MoO3 (P213), (100) surface, on: anion | r²SCAN+U | ΔE_H* (anion site): -0.97 eV